- isolated neutral S–Br diatomic system, lowest-energy state found, zero impact parameter, as a function of c.m. collision energy: scalar-relativistic MP2 (remark: not checked against measurements) classical turning point at 1000 eV 0.520 Å